MgYCu in P-62m, #189 was studied in LAK, where its electronic DOS in a window of about ±0.4 eV centered on the Fermi energy equals 0.776 states/eV per atom. Within vdW-DF2, a neutral vacant La site (VLa) in La2Cr2CSi2 in I4/mmm, #139 (supercell of 35 atoms) is found to have an electronic DOS in a window of about ±0.4 eV centered on the Fermi energy of 0.820 states/eV per atom. Within HSE06, substitutional Ir on the Pt site (IrPt) (next to 12 Pt) in Pt7Cu in Fm-3m, #225 (substitution level 1/28) is found to have an electronic DOS in a window of about ±0.4 eV centered on the Fermi energy of 0.835 states/eV per atom. TiTaV2O6 in R3, #146 was studied in LDA, where its electronic DOS in a window of about ±0.4 eV centered on the Fermi energy equals 0.607 states/eV per atom, its spin polarization near the Fermi level equals 29.87 % and its maximum local spin moment equals 1.859 μ_B. HfTi2Ru2NiGa2Al in Amm2 was studied in rSCAN, where its electronic DOS in a window of about ±0.4 eV centered on the Fermi energy equals 0.585 states/eV per atom. Substitutional Ir on the Pt site (IrPt) (next to 1 Al, 7 Ni and 4 Pt) in Pt6Ni5Al in C2/m, #12 (8.33% Ir-doped) was studied in PBEsol, where its electronic DOS in a window of about ±0.4 eV centered on the Fermi energy equals 1.350 states/eV per atom, its spin polarization near the Fermi level equals -23.17 %, its total spin magnetic moment of the cell equals 7.122 μ_B and its maximum local spin moment equals 0.598 μ_B. Within r2SCAN, Ta11Ru in Immm, #71 is found to have an electronic DOS in a window of about ±0.4 eV centered on the Fermi energy of 1.007 states/eV per atom. Substitutional Cu on the Pd site (CuPd) (13-fold site) in Pd3Ge in I4/mcm, #140 (substitution level 1/24) was studied in PBEsol, where its electronic DOS in a window of about ±0.4 eV centered on the Fermi energy equals 0.289 states/eV per atom. A neutral vacant Cu site (VCu) (4-fold site) in covellite CuS in P6_3/mmc, #194 (supercell of 36 atoms) was studied in HSE12s, where its electronic DOS in a window of about ±0.4 eV centered on the Fermi energy equals 0.283 states/eV per atom. Ag5InSn in P4/mmm, #123 was studied in HSE06, where its electronic DOS in a window of about ±0.4 eV centered on the Fermi energy equals 0.326 states/eV per atom. Within HSE06, substitutional Ge on the In site (GeIn) (site 3 of 3) in Ca2In8Ga in Cmmm, #65 (substitution level 1/24) is found to have an electronic DOS in a window of about ±0.4 eV centered on the Fermi energy of 0.392 states/eV per atom. Within PBEsol, substitutional Ag on the Pt site (AgPt) (12-fold site) in Pt5InGe in P4/mmm, #123 (substitution level 1/20) is found to have an electronic DOS in a window of about ±0.4 eV centered on the Fermi energy of 0.380 states/eV per atom. TiMoS2Te2 in P-6m2 was studied in MS-PBEl, where its electronic DOS in a window of about ±0.4 eV centered on the Fermi energy equals 0.596 states/eV per atom. Substitutional Zr on the W site (ZrW) (11-fold site) in WAl4 in Cm, #8 (substitution level 1/9) was studied in OFR2, where its electronic DOS in a window of about ±0.4 eV centered on the Fermi energy equals 0.309 states/eV per atom. A neutral vacant Al site (VAl) (next to 4 Al, 4 Ta and 4 Ti) in Ti2TaAl3 in Cmmm, #65 (supercell of 36 atoms) was studied in r2SCAN, where its electronic DOS in a window of about ±0.4 eV centered on the Fermi energy equals 0.652 states/eV per atom. ordered Hf1.5Zr0.5N in C2/m, #12 was studied in r²SCAN+rVV10, where its electronic DOS in a window of about ±0.4 eV centered on the Fermi energy equals 0.623 states/eV per atom.